{"formula": "Ba2Zn7Cd", "sg": "P-4m2", "case": "-2% uniaxial strain along [110]", "xc": "DFT-r2SCAN", "unit-cell edge length a [Å]": 4.529, "length of lattice vector c [Å]": 11.09, "density [g/cm³]": 6.172, "average nearest-neighbor distance ⟨dNN⟩ [Å]": 2.811, "shortest Ba nearest-neighbour distance [Å]": 3.423, "longest Ba–neighbour distance in the first coordination sphere [Å]": 3.945}
{"formula": "SnPtS4", "sg": "C2/m", "xc": "r2SCAN+rVV10", "average distance from the S site to its 3 nearest neighbors [Å]": 2.480}
{"formula": "ordered Hf0.25Zr0.75O2", "sg": "I-42m, no. 121", "case": "(100) in-plane biaxial strain of +1.5%", "xc": "DFT-HSE06", "remark": "doubtful: the differences between the cells may be largely numerical noise or rounding", "onset energy of strong light absorption (abs. coeff. 10/μm) [eV]": 5.915, "imaginary part of the refractive index at 193 nm": 0.449}
{"formula": "BaBrS", "sg": "Immm, no. 71", "xc": "DFT-HSE06", "atomic volume [A^3/atom]": 35.7}